- tetragonal MnFePtCo(110) slab [P4mm], slab thickness = 4.0 Å: PBEsol mean nearest-neighbour distance 2.422 Å, height difference between the highest and lowest nuclei in the film 2.088 Å, shortest interatomic contact 2.300 Å
- Hf6FeSb2 [P-62m]: PBE V/N 20.7 Å3/atom
- trigonal Ba2CaF6(11-20) slab [P-3m1], slab thickness = 8.5 Å: PBEsol surface energy per unit area 0.37 J m⁻²
- triclinic Li9Al4 [P-1], substitutional germanium impurity at the aluminum site (GeAl) (site 1 of 2), site fraction 1/8: PBE (remark: doubtful: it includes the strain energy of another functional's geometry) substitution energy -0.61 eV
- orthorhombic V2RhCoGe2(100) slab [Pmn21], slab thickness = 5.6 Å: vdW-DF-cx (remark: doubtful: it includes the strain energy of another functional's geometry) surface energy per unit area 2.23 J m⁻²
- hexagonal MoSeTe [P63mc], 2D slab, 3 layers thick: HSE06@PBE (remark: doubtful) ionisation energy 5.58 eV
- ScBiO2S [Cmcm]: r2SCAN calculated band gap 1.86 eV
- hexagonal NaAgSn [P63/mmc], substitutional indium impurity at the tin site (InSn), site fraction 1/12: PBE+D3(BJ) (remark: doubtful: it includes the strain energy of another functional's geometry) substitution energy 0.06 eV